According to rev-vdW-DF2//r2SCAN+rVV10, the reaction [C4H10O3P]* + Mo(PhEt)2 → [C4H10O3P]Mo(PhEt)* + PhEt (Mo(PhEt)2 = bis(ethylbenzene)molybdenum) at a full inhibitor layer of butylphosphonic acid (bound by BuPO3H2 → PC4H10O3* + ½ H2; 5.4 per nm²), less one molecule per cell, on clean W(110) surface (in-plane cell area 1.48 nm²) (remark: not checked against measurements; the reference layer relaxed to a lower form) has a reaction energy (from the separated reactants to the separated products) of 2.54 eV.
At the HSE06 on r2SCAN geometries level, an O atom (bonded to 2 In and 1 Ga; 2.97 Å from the defect) at an O vacancy holding one H (charge +1; as H on metal; the missing O was bonded to 2 Ga and 1 Zn; nearest metals Ga at 1.8 Å, Zn at 2.0 Å, Ga at 2.8 Å, Zn at 3.2 Å and In at 3.3 Å) in InGaZnO4 (amorphous) (remark: such values missed their lab check; a learned potential made the glass) shows a quadrupole coupling C_Q of ¹⁷O of 4.95 MHz.
At the PBEsol on HSE06 geometries level, N substituting for O next to C substituting for O (N_O–C_O) in monoclinic HfO2 (P2_1/c, No. 14) (charge +2, spin 1/2, on the O site with 3 Hf at a mean 2.08 Å and the O site with 3 Hf at a mean 2.08 Å, about C1 symmetry, nucleus: Hf with 6 O at 2.03 to 2.21 Å and 1 N at 2.37 Å, 3.5 Å from the atom with the most spin) (remark: hardly checked against measurements for such a metal; the orbital term is left out, and may be large; the isotropic part lacks core polarization) shows an isotropic ¹⁷⁷Hf hyperfine coupling a of 5.53 MHz and an axial ¹⁷⁷Hf hyperfine coupling b (A∥ = a + 2b) of 1.59 MHz.
At the RPA@PBEsol//r2SCAN+rVV10 level, atomic Cl adsorbed on bare Al(111) (coverage 0.91 per nm²) (remark: not checked against measurements) shows an adsorption energy (negative if bound) of -3.20 eV.
At the LAK with a full core hole on r2SCAN geometries level, an O atom (of a hydroxyl; neighbours Zn at 2.03 Å (which has 4 O), In at 2.14 Å (6 O), In at 2.44 Å (6 O); H at 0.973 Å; 0.97 Å from the defect) at interstitial H (charge +1; as a hydroxyl; nearest metals Zn at 2.4 Å, In at 2.6 Å, In at 2.6 Å, Ga at 2.9 Å and Ga at 3.0 Å) in amorphous indium gallium zinc oxide with an atomic ratio of In:Ga:Zn = 1:2:1 (convolved with a 1 eV broadening function, energies calibrated on the observed peak of ZnO) (remark: such values missed their lab check; a learned potential made the glass) shows an onset of the O K-edge absorption (where the cross-section reaches 0.25 Mb) of 533.50 eV, a centroid of the O K-edge absorption (over 528 to 548 eV) of 539.34 eV, a peak energy of the O K-edge absorption (1st of 2 peaks) of 535.3 eV and a peak energy of the O K-edge absorption (2nd of 2 peaks) of 542.6 eV.
According to scalar-relativistic PBE0, a neutral Pd atom interacting with a neutral Tl atom in vacuum (lowest-energy state found, separate α and β spatial orbitals) (remark: unlike r2SCAN's) has a net number of unpaired spins (0.5 Å apart) of 3.
At the PBEsol level, wz-GaN with a cation-site Sc concentration of 33.3% ((0001) film, biaxial strain ε = +1%, one quasi-random cation arrangement in a Ga32Sc16N48 cell) (remark: the same calculation in r2SCAN+rVV10 missed its lab check) shows an optical permittivity perpendicular to c of 6.29 and an optical permittivity along c of 6.51.
At the HSE06 ΔSCF on r2SCAN+rVV10 geometries level, an N atom (in C2H6N; bonded to 2 C, and to Ti of the surface) of the adsorbed product of the step Hf(NMe2)4 → Hf(NMe2)3* + NMe2* on bare r-TiO2(110) (rutile phase) (0.87 nm⁻² coverage) (remark: not checked against measurements; the product may have lower forms) shows a core-level N 1s binding-energy shift (relative to N bonded to 2 C and Hf in gaseous Hf(NMe2)4) of 0.63 eV.